Simulation summary

Crystal & System & Functional & Remark & Thermodynamic threshold (T = 0 K) [eV] \\
\hline
gas-phase ion-pair formation e⁻ + GaCl2(NMe3) → GaCl(NMe3)⁺ + Cl⁻ + e⁻ & - & B2GP-PLYP-D3(BJ)//ωB97X-D3(BJ) & not checked against measurements & 6.75 \\
the gas-phase dissociative ionization e⁻ + tBu-dad → (CH3)3CNCHCHNC(CH2)(CH3)2 + H⁺ + 2 e⁻ & parent molecule: 1,4-di-tert-butyl-1,4-diazabutadiene & r2SCAN-D4//ωB97X-D3(BJ) & - & 17.72 \\
the gas-phase ion-pair formation e⁻ + SnMe(OH)2 → Sn(OH)2⁻ + CH3⁺ + e⁻ & - & CCSD(T)//ωB97X-D3(BJ) & not checked against measurements & 10.02 \\
the gas-phase dissociative ionization e⁻ + PHMe2 → PHMe⁺ + CH3 + 2 e⁻ & - & B2GP-PLYP-D3(BJ)//ωB97X-D3(BJ) & not checked against measurements & 11.67 \\
the gas-phase dissociative electron attachment e⁻ + CoCl2(AsH3) → CoCl2⁻ + AsH3 & - & ωB97M-V//ωB97X-D3(BJ) & not checked against measurements & -2.04 \\
the gas-phase dissociative ionization e⁻ + Co(SiCl3)(CO) → Co(CO) + SiCl3⁺ + 2 e⁻ & - & B2GP-PLYP-D3(BJ)//ωB97X-D3(BJ) & not checked against measurements & 11.06 \\
the gas-phase dissociative ionization e⁻ + SiOF → SiF + O⁺ + 2 e⁻ & - & ωB97M-V//ωB97X-D3(BJ) & not checked against measurements & 19.38 \\
dissociative electron ionisation of an isolated GaHCl molecule into GaH⁺, atomic chlorine and 2 outgoing electrons & - & r2SCAN-D4//ωB97X-D3(BJ) & not checked against measurements & 11.53 \\
dissociative electron ionisation of an isolated TeHF molecule into TeH⁺, atomic fluorine and 2 outgoing electrons & - & CCSD(T)//ωB97X-D3(BJ) & not checked against measurements & 12.41 \\
dissociative attachment process e + CCl3Br → Br⁻ + CCl3 in the gas phase & - & CCSD(T)//ωB97X-D3(BJ) & not checked against measurements & -1.00 \\
gas-phase dissociative ionization e⁻ + PHMe2 → PHMe + CH3⁺ + 2 e⁻ & - & PBE0-D3(BJ)//ωB97X-D3(BJ) & not checked against measurements & 12.98 \\
gas-phase dissociative ionization e⁻ + AlMe(SH) → Al(SH)⁺ + CH3 + 2 e⁻ & - & CCSD(T)//ωB97X-D3(BJ) & not checked against measurements & 10.26 \\
gas-phase dissociative electron attachment e⁻ + MgH(iPr) → Mg(iPr) + H⁻ & - & B2GP-PLYP-D3(BJ)//ωB97X-D3(BJ) & not checked against measurements & 2.26 \\
gas-phase dissociative electron attachment e⁻ + AlMe(vinyl) → AlMe + C2H3⁻ & - & B2GP-PLYP-D3(BJ)//ωB97X-D3(BJ) & not checked against measurements & 1.68 \\
dissociative electron attachment to gas-phase Pt(PF3)2 producing Pt(PF3)⁻ and PF3 & - & ωB97M-V//ωB97X-D3(BJ) & not checked against measurements & 0.62 \\
the gas-phase dissociative electron attachment e⁻ + SeHCl → SeH⁻ + Cl & - & ωB97M-V//ωB97X-D3(BJ) & not checked against measurements & 0.42 \\